DFT results

We ran r2SCAN meta-GGA on Si: the Si(001) surface with 4 O and 1 H added, structure ec4d06 and found that its total energy change from the initial state is -7.71 eV.